Calculated properties

According to HSE06, monoclinic La2Na2SSe3 (space group No. 8) (remark: doubtful: it includes the strain energy of another functional's geometry) has an enthalpy of mixing ΔH_mix from the R-3m end members NaLaSe2 and NaLaS2 of 3.354 meV per atom.